Calculated properties

the isolated neutral Sn–Ba diatomic system (lowest state found, classical two-body scattering using the repulsive portion of V(R), COM collision energy) was studied in scalar-relativistic PBE0 (remark: not checked against measurements), where its MTCS at 100 eV equals 6.11 Å², its MTCS at 300 eV equals 3.80 Å², its MTCS at 1000 eV equals 2.13 Å² and its MTCS at 3000 eV equals 1.13 Å².
Within scalar-relativistic PBE0, the isolated neutral Br–La diatomic system (lowest state found, classical two-body scattering using the repulsive portion of V(R), COM collision energy) (remark: not checked against measurements) is found to have a MTCS at 100 eV of 5.57 Å², a MTCS at 300 eV of 3.40 Å², a MTCS at 1000 eV of 1.82 Å² and a MTCS at 3000 eV of 0.962 Å².
the isolated neutral Al–K diatomic system (lowest state found, classical two-body scattering using the repulsive portion of V(R), COM collision energy) was studied in scalar-relativistic Hartree-Fock (remark: not checked against measurements), where its MTCS at 100 eV equals 3.43 Å², its MTCS at 300 eV equals 1.74 Å², its MTCS at 1000 eV equals 0.753 Å² and its MTCS at 3000 eV equals 0.317 Å².
Within scalar-relativistic r2SCAN, an isolated pair of neutral Ag and Cd atoms (lowest electronic state found, classical scattering by the repulsive part of the potential, by centre-of-mass energy) (remark: not checked against measurements) is found to have a MTCS at 100 eV of 5.37 Å², a MTCS at 300 eV of 3.44 Å², a MTCS at 1000 eV of 1.91 Å² and a MTCS at 3000 eV of 1.05 Å².
Within scalar-relativistic CCSD(T), the isolated neutral Mg–Ge diatomic system (lowest state found, classical two-body scattering using the repulsive portion of V(R), COM collision energy) (remark: not checked against measurements) is found to have a MTCS at 100 eV of 3.02 Å², a MTCS at 300 eV of 1.76 Å², a MTCS at 1000 eV of 0.863 Å² and a MTCS at 3000 eV of 0.395 Å².
Within scalar-relativistic LDA, an isolated pair of neutral Na and Re atoms (lowest electronic state found, classical scattering by the repulsive part of the potential, by centre-of-mass energy) (remark: not checked against measurements) is found to have a MTCS at 100 eV of 3.57 Å², a MTCS at 300 eV of 2.12 Å², a MTCS at 1000 eV of 1.10 Å² and a MTCS at 3000 eV of 0.552 Å².
Within scalar-relativistic ωB97M-V, the isolated neutral K–Zr diatomic system (lowest state found, classical two-body scattering using the repulsive portion of V(R), COM collision energy) (remark: not checked against measurements) is found to have a MTCS at 100 eV of 4.29 Å², a MTCS at 300 eV of 2.53 Å², a MTCS at 1000 eV of 1.27 Å² and a MTCS at 3000 eV of 0.607 Å².
the isolated neutral Cr–Pb diatomic system (lowest state found, classical two-body scattering using the repulsive portion of V(R), COM collision energy) was studied in scalar-relativistic CCSD(T) (remark: not checked against measurements), where its MTCS at 100 eV equals 4.94 Å², its MTCS at 300 eV equals 3.03 Å² and its MTCS at 1000 eV equals 1.65 Å².
the isolated neutral Br–Bi diatomic system (lowest state found, classical two-body scattering using the repulsive portion of V(R), COM collision energy) was studied in scalar-relativistic PBE0 (remark: not checked against measurements), where its MTCS at 100 eV equals 5.51 Å², its MTCS at 300 eV equals 3.49 Å², its MTCS at 1000 eV equals 1.98 Å² and its MTCS at 3000 eV equals 1.08 Å².
Within scalar-relativistic PBE0, the isolated neutral Be–Cl diatomic system (lowest state found, classical two-body scattering using the repulsive portion of V(R), COM collision energy) (remark: not checked against measurements) is found to have a MTCS at 100 eV of 1.81 Å², a MTCS at 300 eV of 0.838 Å², a MTCS at 1000 eV of 0.326 Å² and a MTCS at 3000 eV of 0.111 Å².
Within scalar-relativistic CCSD(T), an isolated pair of neutral C and N atoms (lowest electronic state found, classical scattering by the repulsive part of the potential, by centre-of-mass energy) (remark: not checked against measurements) is found to have a MTCS at 100 eV of 1.14 Å², a MTCS at 300 eV of 0.582 Å², a MTCS at 1000 eV of 0.204 Å² and a MTCS at 3000 eV of 0.0665 Å².
an isolated pair of neutral Fe and Pd atoms (lowest electronic state found, classical scattering by the repulsive part of the potential, by centre-of-mass energy) was studied in scalar-relativistic CCSD(T) (remark: not checked against measurements; less sure, as one determinant describes the pair poorly), where its MTCS at 100 eV equals 3.87 Å², its MTCS at 300 eV equals 2.44 Å², its MTCS at 1000 eV equals 1.38 Å² and its MTCS at 3000 eV equals 0.746 Å².